Simulation summary

Within PET-MAD-S 1.6 (machine-learned potential), ordered Sn0.125Si0.875C (Pm) is found to have a B0 of 202 GPa.
ordered Sn0.5Ge0.25Si0.25 (C2/m) ((100) plane strained biaxially by +3%) was studied in GFN1-xTB (tight binding), where its E(ε) − E(0) equals 18.01 meV/atom and its average in-plane normal stress (+ tensile, − compressive) equals 3.495 GPa.